Calculated properties

| crystal | symmetry | case | theory | remark | result |
|---|---|---|---|---|---|
| monoclinic HfO2 | P21/c, no. 14 | point defect Ir_Hf, total magnetic moment 1 μB for q = -2 and 0 μB for q = -3 | DFT-HSE06 | one charge is never the lowest (negative U); such values missed their lab check | energy released on relaxing charge state -2 from the equilibrium geometry of charge state -3 to its own 0.91 eV; HR factor, q = -2, starting at the q = -3 geometry 31; effective harmonic phonon energy of the q = -2 potential energy curve in the -2/-3 configuration coordinate diagram 23 meV; energy released on relaxing charge state -3 from the equilibrium geometry of charge state -2 to its own 1.03 eV; HR factor, q = -3, starting at the q = -2 geometry 31; effective harmonic phonon energy of the q = -3 potential energy curve in the -2/-3 configuration coordinate diagram 27 meV |
| α-quartz SiO2 | P3221, no. 154 | H_i–As_Si complex, total magnetic moment 0 μB for q = 0 and 1 μB for q = -1 | DFT-HSE06 | it has rearranged away from the named sites; one charge is never the lowest (negative U); from an extrapolated curve; such values missed their lab check | energy released on relaxing charge state -1 from the equilibrium geometry of charge state 0 to its own 3.10 eV |
| diamond cubic Si | Fd-3m | interstitial W, net spin 1 μB at charge +1 and 0 μB at charge 0 | DD-r2SCAN | such values missed their lab check | energy released on relaxing charge state +1 from the equilibrium geometry of charge state 0 to its own 0.08 eV; HR factor, q = +1, starting at the q = 0 geometry 3.4; effective harmonic phonon energy of the q = +1 potential energy curve in the +1/0 configuration coordinate diagram 25 meV; energy released on relaxing charge state 0 from the equilibrium geometry of charge state +1 to its own 0.09 eV; HR factor, q = 0, starting at the q = +1 geometry 3.2; effective harmonic phonon energy of the q = 0 potential energy curve in the +1/0 configuration coordinate diagram 27 meV |